HSE06 gives neutral Al on the Y site (Al_Y) (6-fold site) in Al2Y3 [P4/mbm, No. 127] (Y-rich environment, 30 atoms per supercell) (remark: doubtful: it includes the strain energy of another functional's geometry) a formation energy of 2.6 eV.
r2SCAN+rVV10 predicts that a neutral Hf-on-Pt antisite in Hf2PtS6 [P-3m1] (36-atom cell, from the pure elements) (remark: doubtful: it includes the strain energy of another functional's geometry) has a formation energy of -3.2 eV.
PBEsol predicts that neutral Ag on the Se site (Ag_Se) (3-fold site) in a sheet of AgBSe2 (32-atom supercell, referenced to the pure elements) has a formation energy of 2.6 eV.
HSE06 gives a neutral Sb vacancy defect (Vac_Sb) (site 2 of 3) in Al4In3P4Sb3 [R3m, No. 160] (42-atom supercell, referenced to the pure elements) (remark: doubtful: it includes the strain energy of another functional's geometry) a formation energy of 0.3 eV.
r2SCAN+SOC gives neutral interstitial Mo (Mo_i) in MoNb2P5Ta2 [P-6m2, No. 187] (30-atom supercell, referenced to the pure elements) (remark: doubtful: it includes the strain energy of another functional's geometry) a formation energy of 6.3 eV.
PET-OMat-S (machine-learned potential) gives a neutral Ir vacancy defect (Vac_Ir) in Co2IrNi [I-4m2, No. 119] (32-atom supercell, referenced to the pure elements) a formation energy of 1.6 eV.
HSE06 predicts that neutral interstitial Br (Br_i) in BrClRbTl [P4/mmm, No. 123] (32-atom supercell, referenced to the pure elements) (remark: doubtful: it includes the strain energy of another functional's geometry) has a formation energy of 0.8 eV.
PBEsol gives neutral Al on the Fe site (Al_Fe) in Al2FeMn [Cmcm, No. 63] (32-atom supercell, referenced to the pure elements) a formation energy of 1.2 eV.
PBEsol predicts that a neutral Li vacancy defect (Vac_Li) (3-fold site) in lithium sulfide (Li2S) [Pnma, No. 62] (Li-rich environment, 48 atoms per supercell) has a formation energy of 3.1 eV.
vdW-DF gives neutral Ir on the Sc site (Ir_Sc) (next to 4 Al, 4 Ir and 6 Sc) in Al3IrSc4 [Pmmm, No. 47] (32-atom supercell, referenced to the pure elements) (remark: doubtful: it includes the strain energy of another functional's geometry) a formation energy of 0.4 eV.
r²SCAN gives neutral W on the Se site (W_Se) (site 3 of 6) in a sheet of PdSe6WZr (27-atom supercell, referenced to the pure elements) a formation energy of 2.7 eV.
mBEEF gives neutral Ti on the W site (Ti_W) in B2TiW [Amm2, No. 38] (28-atom supercell, referenced to the pure elements) (remark: doubtful: it includes the strain energy of another functional's geometry) a formation energy of -0.8 eV.
mBEEF gives a neutral Mg vacancy defect (Vac_Mg) (11-fold site) in Au3Bi2Mg8 [Cmmm, No. 65] (26-atom supercell, referenced to the pure elements) (remark: doubtful: it includes the strain energy of another functional's geometry) a formation energy of 1.4 eV.
HSE06 gives a neutral Sc vacancy defect (Vac_Sc) in PdScZn4 [F-43m, No. 216] (24-atom supercell, referenced to the pure elements) (remark: doubtful: it includes the strain energy of another functional's geometry) a formation energy of 0.7 eV.
rev-vdW-DF2 predicts that a neutral Se interstitial in Sr2YAgSe4 [P2/m] (32-atom cell, from the pure elements) (remark: doubtful: it includes the strain energy of another functional's geometry) has a formation energy of 1.0 eV.
PET-OMat-S (machine-learned potential) predicts that a neutral Rh vacancy defect (Vac_Rh) in half-Heusler AsHfRh (24-atom supercell, referenced to the pure elements) has a formation energy of 2.1 eV.
r²SCAN predicts that a neutral vanadium vacancy defect (Va_V) in UV2 [Fd-3m, No. 227] (V-rich environment, 24 atoms per supercell) has a formation energy of -0.5 eV.
r²SCAN predicts that neutral Sc on the In site (Sc_In) (site 1 of 2) in In2N3Sc [P3m1, No. 156] (24-atom supercell, referenced to the pure elements) has a formation energy of -3.5 eV.
r²SCAN gives a neutral K vacancy in KNa2PO3S [Cm] (32-atom cell, from the pure elements) a formation energy of 4.2 eV.
r2SCAN+SOC gives a neutral Bi vacancy defect (Vac_Bi) in BiCaMg2P [P3m1, No. 156] (45-atom supercell, referenced to the pure elements) (remark: doubtful: it includes the strain energy of another functional's geometry) a formation energy of 2.6 eV.
r²SCAN gives a neutral Hf vacancy defect (Vac_Hf) (next to 5 Hf, 5 Pd and 5 Si) in HfPdSi [P2_1/m, No. 11] (36-atom supercell, referenced to the pure elements) a formation energy of 3.5 eV.
r²SCAN gives neutral Ga on the Si site (Ga_Si) in BaGa3Si [I4mm, No. 107] (45-atom supercell, referenced to the pure elements) a formation energy of -0.4 eV.
r2SCAN+SOC predicts that neutral Ag on the Rh site (Ag_Rh) in AgAuRhY [Pmmm, No. 47] (32-atom supercell, referenced to the pure elements) (remark: doubtful: it includes the strain energy of another functional's geometry) has a formation energy of 1.7 eV.
HSE06 gives neutral Se on the S site (Se_S) in a sheet of PS2SeZn (30-atom supercell, referenced to the pure elements) (remark: doubtful: it includes the strain energy of another functional's geometry) a formation energy of 0.2 eV.